Computed values

crystal, system, theory, remark, result
Ti substituting for Ru at the Σ5 (310)[001] symmetric tilt grain boundary in RuAl with the CsCl structure, "most stable site, solute coverage of 1 atom per 0.84 nm²", DFT-r2SCAN, -, minimum Ti-Ru distance from the solute 2.42 angstrom; minimum Ti-Al distance from the solute 2.58 angstrom; QTAIM charge of the Ti solute 1.35 e; Hirshfeld-partitioned magnetic moment of solute Ti 0.00 μ_B; atomic volume of the Ti solute (Voronoi) 15.7 Å^3
titanium segregated at the Ru(0001)∥Ta-terminated WC-type TaN(0001) coincidence interface, "preferred site, area per solute 1.01 nm², surface cell ratio 16:13, relative rotation 13.9°, residual TaN strain 2.2% / 2.2%", DFT-r2SCAN, "an idealized interface, with no sites tried inside the TaN", minimum Ti-Ru distance from the solute 2.60 angstrom; QTAIM charge of the Ti solute 1.46 e; Hirshfeld-partitioned magnetic moment of solute Ti 0.00 μ_B; atomic volume of the Ti solute (Voronoi) 13.9 Å^3